{"compound": "CuAuF₆", "space_group": "R-3, #148", "method": "r²SCAN", "vibrational free energy at 50 K [meV/atom]": 48, "vibrational free energy at 100 K [meV/atom]": 46, "vibrational free energy at 200 K [meV/atom]": 33, "vibrational free energy at 298 K [meV/atom]": 11, "vibrational free energy at 600 K [meV/atom]": -96, "vibrational free energy at 1000 K [meV/atom]": -295}
{"compound": "B2 RuGa", "space_group": "Pm-3m", "method": "r²SCAN", "vibrational free energy at 50 K [meV/atom]": 31, "vibrational free energy at 100 K [meV/atom]": 28, "vibrational free energy at 200 K [meV/atom]": 10, "vibrational free energy at 298 K [meV/atom]": -19, "vibrational free energy at 600 K [meV/atom]": -151, "vibrational free energy at 1000 K [meV/atom]": -384}
{"compound": "CuNiV₄O₁₂", "space_group": "C2, #5", "method": "r2SCAN+U", "vibrational free energy at 50 K [meV/atom]": 74, "vibrational free energy at 100 K [meV/atom]": 72, "vibrational free energy at 200 K [meV/atom]": 62, "vibrational free energy at 298 K [meV/atom]": 45, "vibrational free energy at 600 K [meV/atom]": -42, "vibrational free energy at 1000 K [meV/atom]": -211}
{"compound": "KNaTiO₃", "space_group": "C2/c, #15", "method": "r²SCAN", "vibrational free energy at 50 K [meV/atom]": 60, "vibrational free energy at 100 K [meV/atom]": 58, "vibrational free energy at 200 K [meV/atom]": 46, "vibrational free energy at 298 K [meV/atom]": 27, "vibrational free energy at 600 K [meV/atom]": -69, "vibrational free energy at 1000 K [meV/atom]": -253}
{"compound": "Ag3TiF7", "space_group": "R3m", "method": "r²SCAN", "vibrational free energy at 50 K [meV/atom]": 43, "vibrational free energy at 100 K [meV/atom]": 40, "vibrational free energy at 200 K [meV/atom]": 23, "vibrational free energy at 298 K [meV/atom]": -4, "vibrational free energy at 600 K [meV/atom]": -124, "vibrational free energy at 1000 K [meV/atom]": -342}
{"compound": "Pb₂PdCl₆", "space_group": "P2₁/c, #14", "method": "r2SCAN+rVV10", "vibrational free energy at 50 K [meV/atom]": 25, "vibrational free energy at 100 K [meV/atom]": 18, "vibrational free energy at 200 K [meV/atom]": -8, "vibrational free energy at 298 K [meV/atom]": -45, "vibrational free energy at 600 K [meV/atom]": -203, "vibrational free energy at 1000 K [meV/atom]": -471}
{"compound": "Sc₆NbO₁₂", "space_group": "R-3, #148", "method": "r²SCAN", "vibrational free energy at 50 K [meV/atom]": 63, "vibrational free energy at 100 K [meV/atom]": 62, "vibrational free energy at 200 K [meV/atom]": 53, "vibrational free energy at 298 K [meV/atom]": 37, "vibrational free energy at 600 K [meV/atom]": -48, "vibrational free energy at 1000 K [meV/atom]": -218}
{"compound": "MgFeCr₄O₈", "space_group": "Cm, #8", "method": "r2SCAN+U", "vibrational free energy at 50 K [meV/atom]": 76, "vibrational free energy at 100 K [meV/atom]": 75, "vibrational free energy at 200 K [meV/atom]": 70, "vibrational free energy at 298 K [meV/atom]": 58, "vibrational free energy at 600 K [meV/atom]": -13, "vibrational free energy at 1000 K [meV/atom]": -161}
{"compound": "Zr₂SeS₃", "space_group": "C2/m, #12", "method": "r2SCAN+rVV10", "vibrational free energy at 50 K [meV/atom]": 37, "vibrational free energy at 100 K [meV/atom]": 33, "vibrational free energy at 200 K [meV/atom]": 17, "vibrational free energy at 298 K [meV/atom]": -10, "vibrational free energy at 600 K [meV/atom]": -133, "vibrational free energy at 1000 K [meV/atom]": -356}
{"compound": "Ag₃NSeO₃", "space_group": "R3c, #161", "method": "r²SCAN", "vibrational free energy at 50 K [meV/atom]": 53, "vibrational free energy at 100 K [meV/atom]": 48, "vibrational free energy at 200 K [meV/atom]": 28, "vibrational free energy at 298 K [meV/atom]": 0.0, "vibrational free energy at 600 K [meV/atom]": -124, "vibrational free energy at 1000 K [meV/atom]": -345}
{"compound": "Mg₄P₆ON₁₂", "space_group": "I-43m, #217", "method": "r²SCAN", "vibrational free energy at 50 K [meV/atom]": 108, "vibrational free energy at 100 K [meV/atom]": 107, "vibrational free energy at 200 K [meV/atom]": 103, "vibrational free energy at 298 K [meV/atom]": 95, "vibrational free energy at 600 K [meV/atom]": 40, "vibrational free energy at 1000 K [meV/atom]": -81}
{"compound": "NiO", "space_group": "Fm-3m", "method": "r2SCAN+U", "vibrational free energy at 50 K [meV/atom]": 60, "vibrational free energy at 100 K [meV/atom]": 60, "vibrational free energy at 200 K [meV/atom]": 52, "vibrational free energy at 298 K [meV/atom]": 37, "vibrational free energy at 600 K [meV/atom]": -47, "vibrational free energy at 1000 K [meV/atom]": -215}